Task: estimate the r²SCAN+SOC result for RuCu2 [Cmcm].
Answer: DOS near EF (about ±0.4 eV) 0.939 states/eV per atom

Task: estimate the r²SCAN result for Sc4ZrZn [P4/mmm].
Answer: DOS near EF (about ±0.4 eV) 1.181 states/eV per atom

Q: What does optB86b-vdW give for Sb2Se5 [C2/c]?
A: The DOS near EF (about ±0.4 eV) is 0.432 states/eV per atom.

Task: estimate the r²SCAN result for AlB2-type NbB2.
Answer: DOS near EF (about ±0.4 eV) 0.331 states/eV per atom, direction-averaged Drude plasma frequency 8.637 eV, ωp (basal plane) 8.509 eV, unscreened plasma frequency along c 8.887 eV, mean ρ0 × λ over crystal directions 6.035 10⁻¹⁶ Ω m² and basal-plane ρλ 6.124 10⁻¹⁶ Ω m²

Q: What does WC give for Hf4ZrTiN4 [P2/m]?
A: The DOS near EF (about ±0.4 eV) is 0.485 states/eV per atom.

Task: estimate the HSEsol result for Ni3Ag [C2/m].
Answer: DOS near EF (about ±0.4 eV) 0.275 states/eV per atom, spin polarisation near the Fermi level -19.09 % and maximum site-projected spin moment 1.067 Bohr magnetons

Task: estimate the optPBE-vdW result for Ta2Ru3VN6 [P-6m2] (with the lattice vectors of Ta2Nb3VN6).
Answer: DOS near EF (about ±0.4 eV) 0.861 states/eV per atom

Q: What does PBEsol give for La4YBiO6 [C2/m]?
A: The DOS near EF (about ±0.4 eV) is 0.415 states/eV per atom and the highest zone-center phonon frequency of the computed cell is 448.2 1/cm.

Task: estimate the r²SCAN result for CaPtGeSi2 [Fmm2].
Answer: DOS near EF (about ±0.4 eV) 0.271 states/eV per atom

Q: What does PBEsol give for ZrSe [Cmcm]?
A: The DOS near EF (about ±0.4 eV) is 0.373 states/eV per atom.

Task: estimate the r²SCAN-L result for Mg3Zn3GeSe8 [C2/m].
Answer: DOS near EF (about ±0.4 eV) 0.253 states/eV per atom

Task: estimate the PBEsol result for Mn2Fe4Al5Sn [Imm2].
Answer: DOS near EF (about ±0.4 eV) 0.903 states/eV per atom, spin polarisation near the Fermi level 4.55 %, Voigt–Reuss–Hill shear modulus 59.39 GPa, VRH-averaged elastic modulus E 151.7 GPa, highest zone-center phonon frequency of the computed cell 388.4 1/cm and maximum site-projected spin moment 2.137 Bohr magnetons

Q: What does r²SCAN give for MgCd2Ge3As6 [C2]?
A: The DOS near EF (about ±0.4 eV) is 0.161 states/eV per atom and the highest zone-center phonon frequency of the computed cell is 316.2 1/cm.

Task: estimate the r²SCAN+SOC result for Hf3Zr3AuSn [R3].
Answer: DOS near EF (about ±0.4 eV) 0.780 states/eV per atom

Task: estimate the r²SCAN+D3(BJ) result for BaPtAs [P-6m2].
Answer: DOS near EF (about ±0.4 eV) 0.630 states/eV per atom

Task: estimate the HSE06 result for Sn4Ge3Pb2Si [R3m].
Answer: DOS near EF (about ±0.4 eV) 0.112 states/eV per atom

Q: What does PBEsol+SOC give for YCo2P2 [Fmmm]?
A: The DOS near EF (about ±0.4 eV) is 0.569 states/eV per atom, the maximum site-projected spin moment is 0.633 Bohr magnetons and the maximum on-site orbital magnetic moment (absolute value) is 0.034 Bohr magnetons.

Task: estimate the rVV10 result for Ca3As2P [P-62m] ([0001] axis strained uniaxially by +0.75%).
Answer: DOS near EF (about ±0.4 eV) 0.092 states/eV per atom

Q: What does r²SCAN+SOC give for In2TaAlB8 [P6/mmm]?
A: The DOS near EF (about ±0.4 eV) is 0.251 states/eV per atom.

Task: estimate the PBEsol result for FePtNi10 [C2/m] (under uniaxial strain of -2.4% in the [010] direction, other dimensions fixed).
Answer: DOS near EF (about ±0.4 eV) 1.253 states/eV per atom, spin polarisation near the Fermi level -55.26 %, maximum site-projected spin moment 2.891 Bohr magnetons, strain energy per atom 6.322 meV/atom and longitudinal stress in uniaxial tension (+) or compression (−) -7.936 GPa

Task: estimate the WC result for Pt3Ge [I4/mcm].
Answer: DOS near EF (about ±0.4 eV) 0.395 states/eV per atom

Q: What does BEEF-vdW give for Cu2SnSeTe2 [Cmc21] (on the lattice of Cu2GeSeTe2)?
A: The DOS near EF (about ±0.4 eV) is 0.242 states/eV per atom.

Task: estimate the PBEsol result for Sr8RuRh3 [Pm-3m].
Answer: DOS near EF (about ±0.4 eV) 0.733 states/eV per atom, Voigt–Reuss–Hill shear modulus 13.33 GPa, VRH-averaged elastic modulus E 35.51 GPa, C11 82.33 GPa, C12 11.68 GPa and C44 5.97 GPa

Q: What does BEEF-vdW give for CGe12Si3 [P3m1]?
A: The DOS near EF (about ±0.4 eV) is 0.074 states/eV per atom.

Q: What does PBEsol give for Rh8CuAu [P4/m]?
A: The DOS near EF (about ±0.4 eV) is 1.363 states/eV per atom, the Voigt–Reuss–Hill shear modulus is 130.5 GPa, the VRH-averaged elastic modulus E is 336.4 GPa, the highest zone-center phonon frequency of the computed cell is 240.2 1/cm, the formation energy referenced to the I4/m phases of Rh4Cu and Rh4Au is 1.487 meV/atom and the Poisson's ratio (Hill) is 0.289.

Q: What does MS0 give for BaSrCuO2Se [I4/mmm] (biaxially strained by +1.5% in the (001) plane)?
A: The DOS near EF (about ±0.4 eV) is 0.318 states/eV per atom.

Q: What does LDA give for CaMgRh2C2 [Fmmm]?
A: The DOS near EF (about ±0.4 eV) is 0.393 states/eV per atom.

Q: What does PBEsol give for Ta2PtAl3 [P63/mmc] (on the lattice of Ta2NiAl3)?
A: The DOS near EF (about ±0.4 eV) is 0.349 states/eV per atom.

Q: What does N12 give for VZr3Ti2N6 [P-3m1] (with the lattice vectors of HfZr3Ti2N6)?
A: The DOS near EF (about ±0.4 eV) is 0.531 states/eV per atom.

Q: What does LDA give for Zr3Ti6CN2 [C2/m]?
A: The DOS near EF (about ±0.4 eV) is 0.750 states/eV per atom.

Task: estimate the PBEsol result for V3Mo3Al2C4 [P-3m1] (with the lattice vectors of Ta3Mo3Al2C4).
Answer: DOS near EF (about ±0.4 eV) 0.752 states/eV per atom

Task: estimate the r²SCAN+SOC result for CrNi2PtN [P4/mmm].
Answer: DOS near EF (about ±0.4 eV) 0.825 states/eV per atom, maximum site-projected spin moment 2.758 Bohr magnetons and maximum on-site orbital magnetic moment (absolute value) 0.045 Bohr magnetons